| Formula | Symmetry | Method | Frequency of the strongest IR mode [cm-1] | Absolute infrared intensity of the most intense band [km/mol] | Total integrated IR intensity [km/mol] | Highest polar LO phonon frequency [cm-1] | lab value |
|---|---|---|---|---|---|---|---|
| monoclinic Ga2S3 | Cc | r2SCAN meta-GGA | 308 | 395 | 1609 | 429 | Ga2S3 (γ, F-43m): zone-centre LO phonon 10.8 THz (298 K, infrared reflectivity) |
| Mg2In2SeS4 | P-3m1 | r²SCAN+rVV10 and r²SCAN | 246 | 1749 | 3188 | 405 | - |
| BaTm2NiO5 | Pnma | r²SCAN+U and HSE06 | 324 | 935 | 6355 | 621 | - |
| BaTi(PO4)2 | C2/m | r2SCAN meta-GGA | 936 | 3357 | 14627 | 1182 | - |
| HfGeS4 | Cmc2_1 | r²SCAN+rVV10 and r²SCAN | 214 | 488 | 1407 | 521 | - |
| Li5NBr2 | Immm | r2SCAN meta-GGA | 584 | 692 | 3061 | 687 | - |
| Sr2CaIrO6 | P21/c | r²SCAN and HSE06 | 595 | 1674 | 9797 | 734 | - |
| Ba2Y(CO3)2F3 | Pbcn | r2SCAN meta-GGA | 1516 | 2140 | 8168 | 1588 | - |
| perovskite BaHfS3 | - | r2SCAN meta-GGA | 116 | 691 | 4805 | 384 | - |
| SrCa3Si2 | Pmc2_1 | r2SCAN meta-GGA | 194 | 929 | 4172 | 294 | - |
| In2Si2O7 | C2/m | r2SCAN meta-GGA | 911 | 2039 | 8504 | 1214 | - |
| Ba4P3 | Pbam | r²SCAN+rVV10 and r²SCAN | 145 | 592 | 3565 | 268 | - |
| Se2O5 | P2_1/c | r²SCAN+rVV10 and r²SCAN | 668 | 705 | 4511 | 1030 | - |
| PdGeSeS2 | C2/m | r²SCAN+rVV10 and r²SCAN | 352 | 268 | 742 | 416 | - |
| CaRuF6 | R-3 | r²SCAN and HSE06 | 549 | 1234 | 2626 | 677 | - |
| AlCrF6 | R-3 | r²SCAN+U and HSE06 | 592 | 1352 | 3182 | 767 | - |